DFT results

- Sr₂IrGa₂ [C2/m]: PBEsol+SOC (remark: doubtful: it includes the strain energy of another functional's geometry) formation energy -0.5 eV per atom
- Mn₂FePtNi₈ [Cm], +1.6% (100) biaxial strain, out-of-plane dimension fixed: DFT (r2SCAN) magnetic moment 1.4 μB per atom
- Ru₄ZnGa₅ [P4/mmm]: PET-MAD-S 1.6 (machine-learned potential) (remark: without LO-TO splitting) highest zone-center phonon 244 cm⁻¹
- TiMoNiAl₅ [Pmm2]: TPSS density of states within about 0.2 eV of the Fermi level 0.580 states/eV per atom
- ordered ZrI₀.₅Cl₀.₅Br₂ [Cm], Cm-type order, 67% pairs of dissimilar atoms: HSE06+D3 calculated band gap 1.1 eV
- TiAl₂ [Cmmm], biaxial ε_∥ = +0.75%, (100) plane: PET-OMat-S (machine-learned potential) energy relative to the unstrained cell 1.052 meV/atom, mean in-plane stress, positive in tension 1.394 GPa
- Ta₂ReS₃Se₃ [Cm]: r²SCAN+D3(BJ) volume 20 Å³ per atom
- Cs₂KCrBrCl₅ [I4mm]: BEEF-vdW largest spin moment on one atom 2.927 μB